Q: What does r2SCAN + one-dimensional multiphonon theory with HSE06 coupling give for Co_i in baddeleyite-type hafnium dioxide (total magnetization (μB): 2 for q = +1, 1 for q = 0, metastable minimum for q = 0) (remark: near or past the s-wave limit, so it only shows fast capture; such values missed their lab check badly, and real capture can be far faster)?
A: The direct multiphonon electron capture cross-section at 300 K, charge state +1 is 4.9e-13 cm².

Task: estimate the HSE06 + one-dimensional multiphonon theory result for Ir_Si in 4H-carborundum (P63mc) (hexagonal Si site, spin moment 2 μB in charge state -1 and 3 μB in charge state -2) (remark: such values missed their lab check badly, and real capture can be far faster).
Answer: direct multiphonon electron capture cross-section at 300 K, charge state -1 5.2e-17 cm², direct multiphonon electron capture cross-section at 150 K, charge state -1 1.5e-17 cm², direct multiphonon electron capture cross-section at 450 K, charge state -1 8.6e-17 cm², Cn (300 K, direct multiphonon capture, defect charge q = -1 before capture) 1e-09 cm³/s and Eσ for electron capture near 300 K, initial charge state q = -1 0.04 eV

Q: What does r2SCAN + one-dimensional multiphonon theory with HSE06 coupling give for V_Ga in indium gallium zinc oxide (P2/m) (ordered-cation model, N↑ − N↓ equivalent to 1 μB at q = 0 and 0 μB at q = -1) (remark: one charge is never the lowest (negative U); the same atoms are lower as another defect; the spin is unsure; the carrier changes its orbital on the way; such values missed their lab check badly, and real capture can be far faster)?
A: The direct multiphonon electron capture cross-section at 300 K, charge state 0 is 5.1e-17 cm².

Task: estimate the r2SCAN + one-dimensional multiphonon theory with HSE06 coupling result for Li on Ga's site next to a vacancy of N in wurtzite GaN (P63mc) (net spin 0 μB at charge +1 and 1 μB at charge 0) (remark: one charge is never the lowest (negative U); such values missed their lab check badly, and real capture can be far faster).
Answer: direct multiphonon electron capture cross-section at 300 K, charge state +1 4.7e-14 cm² and direct multiphonon hole capture cross-section at 300 K, charge state 0 2.8e-15 cm²

Task: estimate the DD-r2SCAN + one-dimensional multiphonon theory with HSE06 coupling result for V_Si-Te_Si in diamond cubic elemental silicon (Fd-3m) (total spin moment of 2 μB in the 0 charge state and 1 μB in the -1 charge state) (remark: the spin is unsure; from an extrapolated curve; such values missed their lab check badly, and real capture can be far faster).
Answer: direct multiphonon electron capture cross-section at 300 K, charge state 0 2.7e-15 cm²

Q: What does HISS + one-dimensional multiphonon theory with HSE06 coupling give for N_i in β-trisilicon tetranitride (P63/m) (total magnetization (μB): 1 for q = -2, 0 for q = -3, metastable minimum for q = -2) (remark: one charge is never the lowest (negative U); an unsure charge correction; from an extrapolated curve; other routes probably dominate; such values missed their lab check badly, and real capture can be far faster)?
A: The direct multiphonon hole capture cross-section at 300 K, charge state -3 is 1.1e-18 cm².

Task: estimate the DD-r2SCAN + one-dimensional multiphonon theory with HSE06 coupling result for V_O in A-lanthanum(III) oxide (O site with La coordination number 4 and average bond distance 2.39 Å, supercell moment 0 μB for charge +2, 1 μB for charge +1, metastable atomic arrangement for charge +1) (remark: from an extrapolated curve; other routes probably dominate; such values missed their lab check badly, and real capture can be far faster).
Answer: direct multiphonon electron capture cross-section at 300 K, charge state +2 8.5e-18 cm²

Task: estimate the DD-r2SCAN + one-dimensional multiphonon theory with HSE06 coupling result for Mn_Hf in hafnium zirconate (Pc) (total spin moment of 4 μB in the -1 charge state and 5 μB in the -2 charge state) (remark: the host also self-traps holes; from an extrapolated curve; other routes probably dominate; depends on where the coupling is taken; such values missed their lab check badly, and real capture can be far faster).
Answer: direct multiphonon hole capture cross-section at 300 K, charge state -2 1.1e-19 cm²

Q: What does HISS + one-dimensional multiphonon theory with HSE06 coupling give for Rh_Zr in monoclinic zirconium oxide (total spin moment of 1 μB in the -2 charge state and 0 μB in the -3 charge state) (remark: one charge is never the lowest (negative U); such values missed their lab check badly, and real capture can be far faster)?
A: The direct multiphonon electron capture cross-section at 300 K, charge state -2 is 9.2e-21 cm².

Task: estimate the HSE06 + one-dimensional multiphonon theory result for V_Al in alpha-aluminium oxide (R-3c) (total spin moment of 3 μB in the +2 charge state and 2 μB in the +1 charge state) (remark: the same atoms are lower as another defect; the carrier changes its orbital on the way; such values missed their lab check badly, and real capture can be far faster).
Answer: direct multiphonon hole capture cross-section at 300 K, charge state +1 2.8e-19 cm², direct multiphonon hole capture cross-section at 150 K, charge state +1 3e-20 cm², direct multiphonon hole capture cross-section at 450 K, charge state +1 8.7e-19 cm², direct multiphonon rate coefficient for hole capture at T = 300 K into the defect with initial charge q = +1 2.2e-12 cm³/s and apparent activation energy Eσ for hole capture at charge +1, from the cross-section near 300 K 0.08 eV

Task: estimate the HISS + one-dimensional multiphonon theory with HSE06 coupling result for Ga_P in cubic indium monophosphide (F-43m) (total spin moment of 3 μB in the +1 charge state and 2 μB in the 0 charge state) (remark: the same atoms are lower as another defect; the spin is unsure; such values missed their lab check badly, and real capture can be far faster).
Answer: direct multiphonon hole capture cross-section at 300 K, charge state 0 8.4e-16 cm²

Task: estimate the HSE06 + one-dimensional multiphonon theory result for Au_i in α-quartz silicon(IV) oxide (P3221) (total spin moment of 0 μB in the +1 charge state and 1 μB in the 0 charge state) (remark: one charge is never the lowest (negative U); from an extrapolated curve; near or past the s-wave limit, so it only shows fast capture; such values missed their lab check badly, and real capture can be far faster).
Answer: direct multiphonon electron capture cross-section at 300 K, charge state +1 4e-13 cm², direct multiphonon electron capture cross-section at 150 K, charge state +1 4.7e-13 cm², direct multiphonon electron capture cross-section at 450 K, charge state +1 4e-13 cm², Cn (300 K, direct multiphonon capture, defect charge q = +1 before capture) 6.6e-06 cm³/s and Eσ for electron capture near 300 K, initial charge state q = +1 0.00 eV